Simulation summary

YTaO4 (001) grown on NaMgF3 (001), lattice match 3 by r²SCAN+rVV10 with HSE06 band edges → valence band offset of YTaO4 with respect to NaMgF3 2.33 eV, conduction band offset of YTaO4 with respect to NaMgF3 -1.65 eV
Sb2Se3 (100) grown on ZnSnAs2 (110) by r²SCAN+rVV10 with HSE06 band edges → valence band offset of Sb2Se3 with respect to ZnSnAs2 -0.728 eV, conduction band offset of Sb2Se3 with respect to ZnSnAs2 -0.0304 eV
Ar (110) grown on ZnO (11-20) by r²SCAN+rVV10 with HSE06 band edges → valence band offset of Ar with respect to ZnO -4.44 eV, conduction band offset of Ar with respect to ZnO 3.45 eV
Ia-3 Sc2O3(100) on P-1 Ca2V2O7(100) by r²SCAN+rVV10 with HSE06 band edges → valence band offset of Sc2O3 with respect to Ca2V2O7 1.22 eV, conduction band offset of Sc2O3 with respect to Ca2V2O7 2.40 eV
Fm-3m CsH(100) on Fm-3m BaS(100) by r²SCAN+rVV10 with HSE06 band edges → valence band offset of CsH with respect to BaS -0.142 eV, conduction band offset of CsH with respect to BaS 0.0141 eV
F-43m TaRuSb(110) on P21/m HfSe3(001) by r²SCAN+rVV10 with HSE06 band edges → valence band offset of TaRuSb with respect to HfSe3 0.520 eV, conduction band offset of TaRuSb with respect to HfSe3 0.940 eV
AlInAs2 (100) [zincblende (110)] grown on ZnTe (100), lattice match 2 by r²SCAN+rVV10 with HSE06 band edges → valence band offset of AlInAs2 with respect to ZnTe -0.167 eV, conduction band offset of AlInAs2 with respect to ZnTe -0.803 eV
P-3m1 Sm2O2S(01-11) on Amm2 SrNb6O16(010) by r²SCAN+rVV10 with HSE06 band edges (remark: 4f levels left out) → valence band offset of Sm2O2S with respect to SrNb6O16 1.56 eV, conduction band offset of Sm2O2S with respect to SrNb6O16 2.35 eV
SrHCl (001) grown on Ge (110), lattice match 4 by r²SCAN+rVV10 with HSE06 band edges → valence band offset of SrHCl with respect to Ge -2.48 eV, conduction band offset of SrHCl with respect to Ge 1.89 eV
P3121 Te(10-10) on I-42m Ag2BaGeS4(110) by r²SCAN+rVV10 with HSE06 band edges → valence band offset of Te with respect to Ag2BaGeS4 -0.110 eV, conduction band offset of Te with respect to Ag2BaGeS4 -1.32 eV
CuCrO2 (11-20) grown on BaBr2 (001) by r²SCAN+rVV10 with HSE06 band edges → valence band offset of CuCrO2 with respect to BaBr2 1.35 eV, conduction band offset of CuCrO2 with respect to BaBr2 -0.581 eV
Bi2O2Se (112) grown on Ca3V2O8 (100) by r²SCAN+rVV10 with HSE06 band edges → valence band offset of Bi2O2Se with respect to Ca3V2O8 1.95 eV, conduction band offset of Bi2O2Se with respect to Ca3V2O8 -2.10 eV
TbNiSb (110) grown on CaSO4 (100) by r²SCAN+rVV10 with HSE06 band edges (remark: 4f levels left out) → valence band offset of TbNiSb with respect to CaSO4 5.05 eV, conduction band offset of TbNiSb with respect to CaSO4 -2.72 eV
Fdd2 Ba3P4(100) on P3121 Te(10-10) by r²SCAN+rVV10 with HSE06 band edges → valence band offset of Ba3P4 with respect to Te -0.219 eV, conduction band offset of Ba3P4 with respect to Te 0.439 eV
ScAuSn (110) grown on CuInS2 (110) by r²SCAN+rVV10 with HSE06 band edges → valence band offset of ScAuSn with respect to CuInS2 1.08 eV, conduction band offset of ScAuSn with respect to CuInS2 0.0470 eV
CaSe (100) grown on Ge (100) by r²SCAN+rVV10 with HSE06 band edges → valence band offset of CaSe with respect to Ge -1.80 eV, conduction band offset of CaSe with respect to Ge 0.377 eV
Hf2N2S (0001) grown on InN (0001)A by r²SCAN+rVV10 with HSE06 band edges → valence band offset of Hf2N2S with respect to InN -0.293 eV, conduction band offset of Hf2N2S with respect to InN 0.772 eV
KF (100) grown on Ta3N5 (110) by r²SCAN+rVV10 with HSE06 band edges → valence band offset of KF with respect to Ta3N5 -4.11 eV, conduction band offset of KF with respect to Ta3N5 2.05 eV
HfS3 (001) grown on RuSb2 (110) by r²SCAN+rVV10 with HSE06 band edges → valence band offset of HfS3 with respect to RuSb2 -0.550 eV, conduction band offset of HfS3 with respect to RuSb2 0.866 eV
Imma Ca3GeO(121) on Fd-3m Si(110) by r²SCAN+rVV10 with HSE06 band edges → valence band offset of Ca3GeO with respect to Si 0.785 eV, conduction band offset of Ca3GeO with respect to Si 0.279 eV
R-3 BaSnF6(01-12) on I23 Bi12SiO20(110) by r²SCAN+rVV10 with HSE06 band edges → valence band offset of BaSnF6 with respect to Bi12SiO20 -4.05 eV, conduction band offset of BaSnF6 with respect to Bi12SiO20 0.331 eV
LaAsTe (001) grown on Ag2BaS2 (0001) by r²SCAN+rVV10 with HSE06 band edges → valence band offset of LaAsTe with respect to Ag2BaS2 1.22 eV, conduction band offset of LaAsTe with respect to Ag2BaS2 -0.313 eV
AlN (0001)A grown on CaMg2N2 (0001) by r²SCAN+rVV10 with HSE06 band edges → valence band offset of AlN with respect to CaMg2N2 -1.60 eV, conduction band offset of AlN with respect to CaMg2N2 0.739 eV
MgCN2 (11-20) grown on Mg2V2O7 (001) by r²SCAN+rVV10 with HSE06 band edges → valence band offset of MgCN2 with respect to Mg2V2O7 2.82 eV, conduction band offset of MgCN2 with respect to Mg2V2O7 3.62 eV